Simulation summary

Formula  Case  Functional  Remark  Result
pristine p(2×2)-reconstructed Ge(100) with buckled dimers  surface Ge atom (bonded to 3 Ge, and to S of the adsorbate; 0.7 Å below the adsorbate-free surface's top heavy atom) beside intact adsorbed H2S, coverage 0.78 per nm²  HSE06 ΔSCF on r²SCAN+rVV10 geometries  its lab check passed, but had no case like this; a 3p hole stands in for the 3d one  core-level Ge 3d5/2 binding energy (from the vacuum level of the adsorbate-free surface, calibrated to one measured line) 34.25 eV; core-level Ge 3d5/2 binding-energy shift (relative to the substrate's own line) 0.42 eV
OH/H-terminated Si0.5Ge0.5(100) (OH on Si and H on Ge of each dimer, alternating sides along the row)  surface Ge atom (bonded to H and 2 Ge, and to Cl of the adsorbate; 1.6 Å below the adsorbate-free surface's top heavy atom) beside reacted Cl2 (split into Cl (on Ge) and Cl (on Si)), coverage 0.82 per nm²  r²SCAN ΔSCF on r²SCAN+rVV10 geometries  one random arrangement of the alloy; a 3p hole stands in for the 3d one; other products may be lower  core-level Ge 3d5/2 binding energy (from the vacuum level of the adsorbate-free surface, calibrated to one measured line) 34.21 eV; core-level Ge 3d5/2 binding-energy shift (relative to the substrate's own line) 0.89 eV; initial-state part of the Ge 3d5/2 shift (relative to the substrate's own line) 0.61 eV; final-state (screening) part of the Ge 3d5/2 shift (relative to the substrate's own line) 0.28 eV